Calculated properties

L12 PtNi3, Fe-on-Pt substitution (Fe_Pt), 1 in 8 by r²SCAN => a-axis lattice constant 3.613 Å, average distance from the dopant site to its 12 nearest neighbors 2.515 Å, per-atom volume change ΔV/V_0 -0.839 %
Mg2ZnO3 in #36, (100) face, 14.7 Å film by r²SCAN => ionization energy 5.62 eV
Fe4CoPdNi2 in #107, (100) face, 3.6 Å film by GGA-PBEsol => nearest-neighbor distance averaged over all atoms 2.395 Å, slab thickness d between the centres of the outermost atoms 2.657 Å, shortest nearest-neighbor distance 2.336 Å
Ni2As in #225, (111) face, 6.2 Å film by HSE => work function Φ 4.53 eV
NaN3 in #166, (10-10) face, 7.4 Å film by rMS-RPBEl (remark: doubtful: it includes the strain energy of another functional's geometry) => surface energy γ 0.37 J/m²
SrCu2O2 in #141 by rigid-ion Morse (force field) (remark: doubtful: it relaxed to a cell whose proportions differ from the given one's by over 8%) => mean atomic volume 13.7 Å³/atom
LaAu5 in #191, Ta-on-La substitution (Ta_La), 1 in 6 by HSE => N(E) within ~0.4 eV of E_F 0.411 states/eV per atom
IrPt2PdSi4 in #6 by r²SCAN => N(E) within ~0.4 eV of E_F 0.221 states/eV per atom
Po3Bi2 in R-3m, sheet, 3 layers by PBEsol+D3 (remark: doubtful: the gap is so narrow that the bands may be crossed or inverted) => calculated VBM–CBM gap 0.08 eV
PuCl3 in #176 by r2SCAN+SOC => maximum atom-resolved spin moment 4.832 μB, maximum absolute m_orb over all atomic sites 1.871 μB
Co3Ni in #194, neutral vacancy on the Ni sublattice (V_Ni), 24-atom cell, Co-rich by PET-OMat-S (machine-learned potential) => E_f 1.74 eV
Nb5Mo in Cmmm, (010) surface, 13.7 Å film by GGA-PBEsol => nearest-neighbor distance averaged over all atoms 2.730 Å, slab thickness d between the centres of the outermost atoms 11.29 Å, shortest nearest-neighbor distance 2.675 Å
hP12-WB2 in P63/mmc by optB86b-vdW => N(E) within ~0.4 eV of E_F 0.278 states/eV per atom
Ti3FeN in #63 by GGA-PBEsol => N(E) within ~0.4 eV of E_F 0.765 states/eV per atom
Ba2AgZn4Ge3 in #115 by r²SCAN => a-axis lattice constant 4.538 Å, lattice parameter c 10.58 Å
Ba3AlGaGeSi in #9 by LDA (remark: doubtful: it includes the strain energy of another functional's geometry) => mixing energy relative to Ba3Al2GeSi and Ba3Ga2GeSi in the C2/c structure -3.106 meV per atom
Zr4TaC4 in #87, (100) face, 14.5 Å film by HISS => calculated VBM–CBM gap 0.00 eV
HgPF6Br, 2D slab by GGA-PBEsol (remark: doubtful) => unit-cell edge length b 5.587 Å, vertical distance between the top and bottom atoms 4.457 Å
Ta4CoIr3Ge4 in #160 by r²SCAN => mixing energy relative to TaCoGe and TaIrGe in the P-43m structure 12.42 meV per atom
β-MoSi2, Br-on-Si substitution (Br_Si), 1 in 18 by GGA-PBEsol => substitution energy E_sub 4.89 eV
BaAg2SiSe2Te2 in #5, (100) face, 14.7 Å film by vdW-DF-cx (remark: doubtful: the cells may differ in a second way, such as a distortion that only some of them made, so their differences needn't come from the stated change) => calculated smallest direct gap 1.305 eV
Sr3Mn2FeO9 in #156, neutral vacancy on the Sr sublattice (V_Sr) (site 2 of 3), 45-atom cell by PBEsol+DMFT => largest long-lived d-shell local moment in the paramagnetic state 3.126 μB, maximum instantaneous local moment of a d shell 3.352 μB
TaNb12Sb3 in #47, neutral vacancy on the Nb sublattice (V_Nb) (site 1 of 5), 32-atom cell by N12 => N(E) within ~0.4 eV of E_F 0.878 states/eV per atom
K2CaHfSe4 in #10, Sr-on-K substitution (Sr_K) (site 2 of 2), 1 in 8 by optB88-vdW => calculated largest E_g near the Fermi energy 1.211 eV, calculated ε(lowest unoccupied) − ε(highest occupied) 0.000 eV
BaIrPdIn2 in #129, (100) face, 9.3 Å film by GGA-PBEsol => surface energy γ 0.85 J/m²
Sn2Ge6Se3Te5 in #6 by HSE (remark: doubtful: it includes the strain energy of another functional's geometry) => formation energy per atom -0.14 eV per atom
Na2Li2IrO4 in C2/m, neutral O vacancy (3-fold site), 27-atom cell, from the pure elements by MACE-MPA-0 (machine-learned potential) => E_f 3.64 eV
BaCu2HfSe4 in #23, (001) face, 12.7 Å film by r²SCAN => electron affinity χ 3.40 eV
Bi2As2Se3O4 in #38 by r²SCAN => formation energy per atom -0.63 eV per atom
YPdAs in Pnma by HSE => calculated VBM–CBM gap 0.00 eV
CaPd2In7 in I4/mmm, neutral Ca-on-Pd antisite, 30-atom cell by HSE => N(E) within ~0.4 eV of E_F 0.328 states/eV per atom
Hf3ZrS2Se6 in Cm, neutral Se vacancy (site 1 of 4), 36-atom cell, from the pure elements by HSE06+D3(BJ) (remark: doubtful: it includes the strain energy of another functional's geometry) => E_f 4.14 eV